crystal  space group  method  incompressibility [GPa]
Zr6AlN  R-3  r2SCAN  112